crystal	symmetry	system	functional	remark	base-10 logarithm of the number of vacancies per host atom needed to bind half of the chlorine atoms at 100 °C	base-10 logarithm of the number of vacancies per host atom needed to bind half of the chlorine atoms at 400 °C	base-10 logarithm of the number of vacancies per host atom needed to bind half of the chlorine atoms at 800 °C
WC	P-6m2	chlorine trapped by the tungsten vacancy	r²SCAN+rVV10 on rescaled r²SCAN geometries	not checked against measurements; the small cell strains the interstitial, raising its energy	-91.5	-50.9	-32.0
ZrSi2	Cmcm	chlorine trapped by the silicon vacancy, the lowest of the inequivalent Si sites	r²SCAN+rVV10 on rescaled r²SCAN geometries	not checked against measurements; includes the vacancy's move to another kind of site	-50.2	-27.9	-17.5